Q: What does DFT-r2SCAN give for the (100) Al2Ni2Y surface (I4/mmm) (3.9 Å thick layer)?
A: The density of electronic states g(E) within roughly 0.2 eV on either side of the Fermi level is 1.003 states/eV per atom.

Q: What does MS1 give for the (010) SnTi3 surface (Cmcm) (15.6 Å thick layer)?
A: The density of electronic states g(E) within roughly 0.2 eV on either side of the Fermi level is 1.119 states/eV per atom.